According to DFT (PBE), tetragonal Ti-Pd-Zn compound Ti2PdZn (#99) has an elastic tensor component C13 of 114.7 GPa, an elastic tensor component C33 of 161.6 GPa, an elastic tensor component C44 of 85.36 GPa, a Poisson's ratio (Voigt–Reuss–Hill average) of 0.321, a speed of sound (longitudinal, polycrystalline) of 5.354 km/s and a S-wave velocity of the polycrystalline material of 2.751 km/s.
At the DFT (PBE) level, tetragonal Hf-Pd-Bi compound HfPdBi (#107) shows an elastic tensor component C13 of 67.89 GPa, an elastic tensor component C33 of 94.08 GPa, an elastic tensor component C44 of 24.81 GPa, a Poisson's ratio (Voigt–Reuss–Hill average) of 0.366, a speed of sound (longitudinal, polycrystalline) of 3.106 km/s and a S-wave velocity of the polycrystalline material of 1.426 km/s.
According to DFT (PBEsol), CdHgZnS3 (P3m1) has an elastic tensor component C13 of 47.39 GPa, an elastic tensor component C33 of 115.6 GPa, an elastic tensor component C44 of 17.45 GPa, a Poisson's ratio (Voigt–Reuss–Hill average) of 0.360, a speed of sound (longitudinal, polycrystalline) of 4.004 km/s and a S-wave velocity of the polycrystalline material of 1.871 km/s.
According to DFT (PBEsol), rhombohedral scandium aluminate (#161) has an elastic tensor component C13 of 99.47 GPa, an elastic tensor component C33 of 250.9 GPa, an elastic tensor component C44 of 104.1 GPa, a Poisson's ratio (Voigt–Reuss–Hill average) of 0.269, a speed of sound (longitudinal, polycrystalline) of 8.950 km/s and a S-wave velocity of the polycrystalline material of 5.029 km/s. In the lab, ScAlO3 (Pnma) shows a longitudinal speed of sound of 9.25 km/s (polycrystal, bulk density 4.15 g/cm3). In the lab, ScAlO3 (perovskite, Pnma) shows a transverse speed of sound of 5.72 km/s (isotropic aggregate value).
At the DFT (PBEsol) level, tetragonal Ni-Ag-Cu compound NiAgCu2 (#99) shows an elastic tensor component C13 of 155.2 GPa, an elastic tensor component C33 of 171.0 GPa, an elastic tensor component C44 of 93.60 GPa, a Poisson's ratio (Voigt–Reuss–Hill average) of 0.370, a speed of sound (longitudinal, polycrystalline) of 4.761 km/s and a S-wave velocity of the polycrystalline material of 2.159 km/s.
At the PBE+D3(BJ) level, rhombohedral YScCl6 (yttrium scandium chloride) (#146) shows an elastic tensor component C13 of 4.38 GPa, an elastic tensor component C33 of 21.24 GPa, an elastic tensor component C44 of 4.87 GPa and a Poisson's ratio (Voigt–Reuss–Hill average) of 0.292.
According to DFT (PBEsol), rhombohedral Ti2CO (#166) has an elastic tensor component C13 of 149.2 GPa, an elastic tensor component C33 of 413.0 GPa, an elastic tensor component C44 of 154.5 GPa, a Poisson's ratio (Voigt–Reuss–Hill average) of 0.249, a speed of sound (longitudinal, polycrystalline) of 9.160 km/s and a S-wave velocity of the polycrystalline material of 5.296 km/s.
At the DFT-LDA level, trigonal ordered In0.5Ga0.5Se (#164) shows an elastic tensor component C13 of 11.75 GPa, an elastic tensor component C33 of 34.93 GPa, an elastic tensor component C44 of 7.90 GPa and a Poisson's ratio (Voigt–Reuss–Hill average) of 0.272.
According to PBE+D3(BJ), trigonal Ga2In2SSe3 (#156) has an elastic tensor component C13 of 11.23 GPa, an elastic tensor component C33 of 37.93 GPa and an elastic tensor component C44 of 8.49 GPa.
At the DFT (PBE) level, NbMoN2 (P-6m2) shows an elastic tensor component C13 of 194.6 GPa, an elastic tensor component C33 of 593.4 GPa and an elastic tensor component C44 of 96.35 GPa.
At the DFT (PBEsol) level, GeSi11 (P-4m2) shows an elastic tensor component C13 of 58.74 GPa, an elastic tensor component C33 of 150.5 GPa and an elastic tensor component C44 of 72.34 GPa.
According to DFT (PBEsol), Sc2Au2SnGe (P-4m2) has an elastic tensor component C13 of 82.34 GPa, an elastic tensor component C33 of 149.1 GPa, an elastic tensor component C44 of 59.90 GPa and a Poisson's ratio (Voigt–Reuss–Hill average) of 0.303.
At the PBE+D3(BJ) level, trigonal GaIn3TeSe3 (#156) shows an elastic tensor component C13 of 13.02 GPa, an elastic tensor component C33 of 34.75 GPa and an elastic tensor component C44 of 10.78 GPa.
At the PBE+D3(BJ) level, SbAlSe3 (P3m1) shows an elastic tensor component C13 of 17.41 GPa, an elastic tensor component C33 of 45.46 GPa, an elastic tensor component C44 of 9.28 GPa and a Poisson's ratio (Voigt–Reuss–Hill average) of 0.304.
At the DFT (PBEsol) level, rhombohedral ordered In0.8Ga0.2P (#160) shows an elastic tensor component C13 of 39.17 GPa, an elastic tensor component C33 of 133.8 GPa, an elastic tensor component C44 of 30.46 GPa, a Poisson's ratio (Voigt–Reuss–Hill average) of 0.286, an empirical-model Hv of 5.215 GPa and a speed of sound (longitudinal, polycrystalline) of 4.966 km/s.
At the DFT (PBEsol) level, AuCuSn2 (P-3m1) shows an elastic tensor component C13 of 63.57 GPa, an elastic tensor component C33 of 173.2 GPa and an elastic tensor component C44 of 43.57 GPa.